Simulation summary

Formula  Space group  Theory  Result
V2RhPd3  Pmm2  r²SCAN  nearest-neighbour V–Rh distance 2.61 Å; nearest-neighbour Rh–Pd distance 2.67 Å; nearest-neighbour V–Pd distance 2.67 Å
Na3Al(SO4)3  R-3  r²SCAN  nearest-neighbour S–O distance 1.45 Å; nearest-neighbour Al–O distance 1.87 Å; nearest-neighbour Na–O distance 2.30 Å
Pd-Al-Bi compound Pd2AlBi  P4/mmm  r²SCAN  nearest-neighbour Pd–Al distance 2.63 Å; minimum Bi–Bi interatomic distance 3.15 Å
sodium neodymium bismuth telluride (Na2NdBiTe4)  P2/m  r2SCAN+rVV10  nearest-neighbour Bi–Te distance 3.14 Å; nearest-neighbour Nd–Te distance 3.17 Å; nearest-neighbour Na–Te distance 3.21 Å
Co3Ir  Pm-3m  r²SCAN  minimum Co–Co interatomic distance 2.57 Å; nearest-neighbour Co–Ir distance 2.57 Å
Cr-Ir compound Cr3Ir5  I4/mmm  r²SCAN  nearest-neighbour Cr–Ir distance 2.66 Å; minimum Ir–Ir interatomic distance 2.69 Å
ordered CaZr0.5Ti0.5O3  P21/c  r²SCAN  nearest-neighbour Ti–O distance 1.97 Å; nearest-neighbour Zr–O distance 2.09 Å; nearest-neighbour Ca–O distance 2.33 Å
ZrNiAl-type PdSnYb  -  r²SCAN  nearest-neighbour Pd–Sn distance 2.79 Å; nearest-neighbour Yb–Pd distance 3.02 Å